fcc thulium was studied in DFT-r2SCAN, where its g(E_F) equals 1.49 per eV per atom.